Calculations on a neutral Al-on-Sr antisite (16-fold site) in Sr3Pd7Al2 (C2/m) (36-atom cell) with v2-sregTM yield a density of states N(E) averaged over approximately EF ± 0.4 eV of 0.396 states/eV per atom.
Calculations on substitutional calcium on the ytterbium site (9-fold site) in Ag3Yb5 (Fmmm) (1 of 20 replaced) with r²SCAN yield a density of states N(E) averaged over approximately EF ± 0.4 eV of 0.562 states/eV per atom.
With r²SCAN, we obtain for substitutional germanium on the aluminum site in AlTaW6 (P4/mmm) (1 of 4 replaced) a density of states N(E) averaged over approximately EF ± 0.4 eV of 0.643 states/eV per atom.
With BEEF-vdW, we obtain for C12MoNb4Ta19 (P3m1) a density of states N(E) averaged over approximately EF ± 0.4 eV of 0.323 states/eV per atom.
With r2SCAN+rVV10+SOC, we obtain for substitutional hafnium on the zirconium site in GeNi2SbZr2 (Fdd2) (1 of 8 replaced) a density of states N(E) averaged over approximately EF ± 0.4 eV of 0.384 states/eV per atom.
With r2SCAN+SOC, we obtain for Ca4In3Mg (R-3m) a density of states N(E) averaged over approximately EF ± 0.4 eV of 0.472 states/eV per atom.
Calculations on Ta substituting for W in WRh6Sn (P4/mmm) (1 in 4) with SOGGA11 yield a density of states N(E) averaged over approximately EF ± 0.4 eV of 0.717 states/eV per atom.
Calculations on substitutional gallium on the silicon site in trivanadium silicide (V3Si) (C2) (1 of 8 replaced) with HSE (remark: doubtful: the cells may differ in a second way, such as a distortion that only some of them made, so their differences needn't come from the stated change) yield a density of states N(E) averaged over approximately EF ± 0.4 eV of 0.503 states/eV per atom.
With HISS, we obtain for neutral antisite gallium on the ruthenium sublattice in Ga3Mg2Ru (R-3m) (24-atom simulation cell) a density of states N(E) averaged over approximately EF ± 0.4 eV of 0.234 states/eV per atom.
Calculations on Ba3Ge2In4 (C2/m) with HSE12s yield a density of states N(E) averaged over approximately EF ± 0.4 eV of 0.242 states/eV per atom.
With GGA-PBEsol, we obtain for substitutional tantalum on the vanadium site in MoV4Zr (F-43m) (1 of 16 replaced) a density of states N(E) averaged over approximately EF ± 0.4 eV of 1.234 states/eV per atom.
With r²SCAN, we obtain for a neutral missing selenium atom (next to 3 Ga and 3 In) in GaIn4Se2Te3 (Cm) (30-atom simulation cell) a density of states N(E) averaged over approximately EF ± 0.4 eV of 0.341 states/eV per atom.
With r²SCAN, we obtain for MoW3 (C2/m) a density of states N(E) averaged over approximately EF ± 0.4 eV of 0.469 states/eV per atom.
Calculations on neutral antisite aluminum on the nickel sublattice in AlNbNiRu (I-4m2) (32-atom simulation cell) with r2SCAN+rVV10 yield a density of states N(E) averaged over approximately EF ± 0.4 eV of 0.574 states/eV per atom.
With DFT-LDA, we obtain for PtNi5Al6 (Cmmm) a density of states N(E) averaged over approximately EF ± 0.4 eV of 0.423 states/eV per atom.
Calculations on Nb substituting for Ta (next to 12 Cr, 3 Hf and 1 Ta) in HfTa2Cr8Al (P3m1) (1 in 6) with GGA-PBEsol yield a density of states N(E) averaged over approximately EF ± 0.4 eV of 0.798 states/eV per atom.
Calculations on substitutional oxygen on the sulfur site (site 1 of 3) in InS6Ti3 (P-3m1) (1 of 24 replaced) with r²SCAN yield a density of states N(E) averaged over approximately EF ± 0.4 eV of 0.369 states/eV per atom.
Calculations on ScCoFeGe2 (I-4m2) with HSE yield a density of states N(E) averaged over approximately EF ± 0.4 eV of 0.331 states/eV per atom.
With GGA-PBEsol, we obtain for neutral antisite vanadium on the palladium sublattice (site 1 of 2) in Cu3Pd4V (Pmma) (32-atom simulation cell) a density of states N(E) averaged over approximately EF ± 0.4 eV of 0.819 states/eV per atom, a spin polarisation near the Fermi level of -1.28 %, a net magnetic moment of the simulation cell (spin only) of 0.534 Bohr magnetons and a highest spin moment of any atom of 0.514 Bohr magnetons.
With r²SCAN, we obtain for a neutral missing nickel atom (next to 3 Al, 2 Ge and 8 Ni) in AlGeNi4 (Pmc2_1) (24-atom simulation cell) a density of states N(E) averaged over approximately EF ± 0.4 eV of 0.512 states/eV per atom.
With DFT-LDA, we obtain for substitutional chlorine on the nitrogen site in H-phase AlNTi2 (1 of 8 replaced) a density of states N(E) averaged over approximately EF ± 0.4 eV of 0.480 states/eV per atom.
With optB86b-vdW, we obtain for B20 AlPt (P2_13) a density of states N(E) averaged over approximately EF ± 0.4 eV of 0.242 states/eV per atom.
With rev-vdW-DF2, we obtain for SnTe8TiZr2 (C2/m) a density of states N(E) averaged over approximately EF ± 0.4 eV of 0.488 states/eV per atom and a mixing enthalpy with respect to R-3m Zr3TiTe8 and R-3m Sn3TiTe8 of 29.29 meV/atom.
Calculations on a neutral V vacancy (site 3 of 3) in V3Ta2NbC6 (P4mm) (48-atom cell) with r²SCAN yield a density of states N(E) averaged over approximately EF ± 0.4 eV of 0.403 states/eV per atom.
With GGA-PBEsol, we obtain for Nb8Sc (I4/mmm) a density of states N(E) averaged over approximately EF ± 0.4 eV of 1.351 states/eV per atom.
With optB86b-vdW, we obtain for substitutional chlorine on the nitrogen site (next to 3 Mo and 3 Ru) in CrMo2N4Ru (P-3m1) (1 of 16 replaced) (remark: doubtful) a density of states N(E) averaged over approximately EF ± 0.4 eV of 0.689 states/eV per atom, a spin polarisation near the Fermi level of 4.55 %, a net magnetic moment of the simulation cell (spin only) of 0.780 Bohr magnetons and a highest spin moment of any atom of 1.779 Bohr magnetons.
With r2SCAN+SOC, we obtain for substitutional zirconium on the calcium site in Al4AuCa2Pd3 (P-4m2) (1 of 8 replaced) a density of states N(E) averaged over approximately EF ± 0.4 eV of 0.497 states/eV per atom.
Calculations on HfInNTi (P-3m1) with r2SCAN+SOC yield a density of states N(E) averaged over approximately EF ± 0.4 eV of 0.419 states/eV per atom.
Calculations on CCr3N (Cmcm) with GGA-PBEsol yield a density of states N(E) averaged over approximately EF ± 0.4 eV of 0.853 states/eV per atom.
Calculations on dihafnium nitride (Hf2N) (Pnnm) with r²SCAN yield a density of states N(E) averaged over approximately EF ± 0.4 eV of 0.418 states/eV per atom.
Calculations on a neutral Nb vacancy in NbV5Mo2 (I4/mmm) (32-atom cell) with rVV10 yield a density of states N(E) averaged over approximately EF ± 0.4 eV of 1.321 states/eV per atom.
Calculations on a neutral nitrogen interstitial in Ag7Au2InSn2 (P3m1) (48-atom simulation cell) with GGA-PBEsol yield a density of states N(E) averaged over approximately EF ± 0.4 eV of 0.285 states/eV per atom.